1. amorphous InGaZnO4 generated with a cooling rate of 270 K/ps, O atom (bonded to 1 In, 1 Ga and 2 Zn at 1.83 to 2.24 Å), defect-free, quenched sample 3: r²SCAN with semicore states (remark: such values missed their lab check; a learned potential made the glass) ¹⁷O quadrupole coupling C_Q (eQV_zz/h) 2.78 MHz
2. initially bare TiN(100), then modified (N replaced by 2 O: 1.4 per nm²), recoil ejection of TiO from the surface, kick along the outward normal to the group TiO as a whole, which has 4 Ti-N and 1 Ti-O bonds to the surface and whose Ti lies 1.65 Å below the highest atom, 0.71 nm² cell at 0 K: r²SCAN+rVV10 on r²SCAN geometries (remark: not checked against measurements) unrelaxed removal energy of neutral TiO (all atoms fixed) 7.67 eV
3. O at the Ru(0001)/Ti(0001) coincidence interface, one solute atom per 1.01 nm², matched at 16:13 surface cells, rotated by 13.9°, Ti strained by 2.2% and 2.2%: RPBE (remark: the same calculation in r2SCAN missed its lab check; an idealized interface, with no sites tried inside the Ti; a lower structure may exist; the conductor would break within itself first) ΔW_sep per solute atom (Rice-Wang), solute on the Ti fracture surface, negative for embrittlement -1.51 eV
4. reaction Ru(C6H6)* + O* → Ru(cyclo[CCHCHCHCHCH])* + OH* on Ru(0001): r²SCAN+rVV10//rev-vdW-DF2 (remark: the same calculation in rev-vdW-DF2 missed its lab check) activation energy relative to the separately adsorbed reactants 1.92 eV
5. otherwise H-passivated (111) surface of Si, band of the Si-P stretch of PH2 bonded to Si (mixed with the motion of the slab's own bonds; one mode per cell) at the reacting site after the step PH3(g) → PH2* + H* (at two neighbouring top atoms (bare Si and bare Si)), 1.2 nm² cell: PBEsol (remark: the product may have lower forms) harmonic vibrational frequency 452 cm^-1
6. neutral Sr atom interacting with a neutral Sn atom in vacuum, lowest electronic state found, spin-unrestricted: scalar-relativistic r²SCAN ⟨S²⟩ at 1.3 Å 0.00, ⟨S²⟩ at 1.4 Å 0.00, ⟨S²⟩ at 1.5 Å 0.00, ⟨S²⟩ at 1.6 Å 0.00, ⟨S²⟩ at 1.8 Å 0.00, ⟨S²⟩ at 2 Å 0.00
7. SiBrI(a) → SiBr(a) + I(a) on the Si-terminated (10-12) face of TaSi2: RPBE//rev-vdW-DF2 (remark: not checked against measurements; the surface itself rearranges) reaction energy E_rxn, non-interacting separate adsorbates -0.73 eV
8. bare alpha-Al2O3 (0001), Si atom (in CH3Cl2Si; bonded to C and 2 Cl, and to O of the surface) of reacted SiMeCl3 (split into CH3Cl2Si (on Al and O) and Cl (on Al)), coverage 0.73 per nm²: HSE06 ΔSCF on r²SCAN+rVV10 geometries (remark: not checked against measurements; other products may be lower) core-level Si 2p3/2 binding-energy shift (relative to Si bonded to C and 3 Cl in gaseous SiMeCl3) -1.12 eV
9. alpha-quartz silicon dioxide (space group #154), Ar_i: r²SCAN nearest-neighbor Ar-O distance (charge state 0) 2.57 angstrom
10. aqueous half-reaction [Cu(C7H5O2)(H2O)5]⁺ + e⁻ ⇌ [Cu(C7H5O2)(H2O)2] + 3 H2O, ligand, in any protonation state: benzoate: ωB97M-V/SMD//B3LYP-D4 with no outer waters and a literature proton hydration energy (remark: this method missed its lab check; the method's mean absolute error on like measurements is 0.49 V) standard redox potential (vs. SHE) 0.57 V
11. bare NiAl(110) surface, C atom (bonded to 2 H, C and Al, and to Al of the surface) of intact adsorbed AlEt3, coverage 1.08 per nm²: r²SCAN ΔSCF on r²SCAN+rVV10 geometries (remark: not checked against measurements) core-level C 1s binding-energy shift (relative to C bonded to 2 H, C and Al in gaseous AlEt3, after adding the adsorbate-free surface's work function) -1.03 eV, initial-state part of the C 1s shift (relative to C bonded to 2 H, C and Al in gaseous AlEt3, after adding the adsorbate-free surface's work function) 1.56 eV, final-state (screening) part of the C 1s shift (relative to C bonded to 2 H, C and Al in gaseous AlEt3, after adding the adsorbate-free surface's work function) -2.59 eV
12. 4H-silicon carbide (space group #186), N_i-N_C, 4H polytype, charge 0, on the C site with 4 Si at 1.88 to 1.90 Å, atom: N with 1 N at 1.41 Å and 2 Si at 1.71 Å, part of the defect: HSE06 ΔSCF on r²SCAN geometries (remark: such values missed their lab check) N 1s core-level shift with respect to N_C in the +1 charge state -1.58 eV
13. Ta on B's site in free-standing monolayer h-BN: r²SCAN+rVV10 (remark: the conduction band edge is a weakly bound state; such values missed their lab check) transition level ε(+/2+) measured down from the CBM 7.00 eV, transition level ε(0/+) measured down from the CBM 3.25 eV, transition level ε(-/0) measured down from the CBM 0.66 eV
14. β-Si3N4(0001) functionalized with NH2 at 6.0/nm² and NH at 6.0/nm², band of the twist of NH2 bonded to two Si (mixed with the Mo-N stretch of N bonded to Mo and Si; one mode per cell) at the reacting site before the step N-MoF5* + N2H4 → N-MoF4(NHNH2)* + HF (earlier: MoF6 binds at N-H and loses F as HF; one surface proton had also moved), 1.5 nm² cell: r²SCAN+rVV10 (remark: not checked against measurements) IR intensity per cell with the field normal to the surface 46 km/mol
15. gas-phase reaction AsH2(OMe) → AsH + MeOH: ωB97M-V//PBE0-D3(BJ) (remark: not checked against measurements) ΔrH(298 K) 132.5 kJ mol⁻¹, ΔrG (298 K, 1 bar) 88 kJ mol⁻¹, ΔrG (500 K, 1 bar) 57 kJ mol⁻¹, ΔrG (700 K, 1 bar) 27 kJ mol⁻¹
16. the reaction RhCl3* + H* → RhCl2* + HCl* on Si-terminated MnP-type RhSi(011) (axes b < a < c): rev-vdW-DF2 (remark: this method puts whole depositions too far uphill) reaction energy E_rxn, non-interacting separate adsorbates 0.45 eV
17. ditantalum nitride (space group #162), diffusion of interstitial O, in the fastest direction, within the (001) plane: RPBE + harmonic transition-state theory on rescaled r²SCAN geometries and vibrations (remark: not checked against measurements) log10 diffusivity (m²/s, T = 100 °C) -21.9, log10 diffusivity (m²/s, T = 400 °C) -15.1, log10 diffusivity (m²/s, T = 800 °C) -11.9, effective activation energy of diffusivity, −kB d(ln D)/d(1/T), at 400 °C 1.13 eV, log₁₀[D₀/(m² s⁻¹)] at 400 °C -6.7
18. anatase TiO2 with 2 Al for Ti and 1 O vacancy in 16 formula units, lowest arrangement found, stress-free, space group P2/m: r²SCAN+rVV10 (remark: not checked against measurements; its symmetry isn't settled) O contribution to the valence band maximum 0.97, titanium character of the conduction-band-edge states 0.97
19. hydrogenated amorphous silicon carbonitride (SiCN:H) with 39% H (modelled as Si36N22C28H54), reaction Si-CH3 + HF → Si-F + CH4 of one molecule with one Si-CH3 bond, at one 1.87 Å bond picked as typical, with the attacked Si bonded to 1 H and 3 C, and the leaving C to 3 H and 1 Si at angles of 105°, 113° and 114° to the bond: transition-state theory on r²SCAN+rVV10 (remark: not checked against measurements; the glass is a bond-switching model; no tunnelling or back reaction) log₁₀ A (pre-exponential factor A in s⁻¹, with zero-point correction, 25 °C) 13.9, decadic logarithm of the rate coefficient in s⁻¹ for a molecule in the site neighbouring the bond at 400 °C -1.8, log10 of the reaction rate per bond in s⁻¹ at 400 °C, in equilibrium with the gas at 1 bar -4.6, log₁₀ A (pre-exponential factor A in s⁻¹, with zero-point correction, 400 °C) 13.2, decadic logarithm of the rate coefficient in s⁻¹ for a molecule in the site neighbouring the bond at 900 °C 4.4, log10 of the reaction rate per bond in s⁻¹ at 900 °C, in equilibrium with the gas at 1 bar -0.1
20. SiO2 on strained Si0.75Ge0.25(001) lattice-matched in plane to Si, added F atom (bonded to 1 Si at 1.59 Å; 5.9 Å into the amorphous SiO2 from the interface) at an O vacancy with added F (charge -1; 3.8 Å into the amorphous SiO2 from the interface) in a stack: r²SCAN ΔSCF on HSE06 geometries (remark: atoms' shifts narrowly missed their lab check; one small model of the interface; the alloy is an ordered stand-in) fluorine 1s core-electron binding energy (ref. Si0.75Ge0.25 VBM, single-line experimental calibration) 686.46 eV
21. Hf-alloyed SrTiO3 perovskite with 4 Hf on the Ti sublattice per 8 formula units, one quasi-random cell, stress-free, space group Cc: r²SCAN+rVV10 (remark: not checked against measurements) mean bond distance around Sr 2.727 angstrom, minimum first-shell bond length R_min of Sr 2.471 angstrom, effective coordination number (ECN) of strontium 9.9, Δr_max(Sr) from the ideal site 0.14 angstrom, mean bond distance around Ti 1.954 angstrom, minimum first-shell bond length R_min of Ti 1.855 angstrom
22. V(SH)⁺ + SH + 2e⁻ channel in electron ionization of gas-phase V(SH)2: B2GP-PLYP-D3(BJ)//ωB97X-D3(BJ) (remark: not checked against measurements) 0 K thermochemical threshold energy 10.42 eV
23. fluorine substituting for oxygen in amorphous indium gallium zinc oxide (In:Ga:Zn = 3:2:1), at an O site originally bonded to Ga at 1.85 Å, Ga at 1.97 Å, In at 2.25 Å, In at 2.63 Å: r²SCAN (remark: a learned potential made the glass; not checked against measurements; one site in one model; in a larger cell the conduction band may take its electrons) transition level ε(-/+) measured down from the CBM -0.78 eV
24. reaction Mo(EtCp)* + O* → Mo(cyclo[C(CH2CH2)CHCHCHCH])* + OH* on Mo(110): optB88-vdW//rev-vdW-DF2 (remark: this method puts whole depositions too far uphill) reaction energy E_rxn, non-interacting separate adsorbates 0.83 eV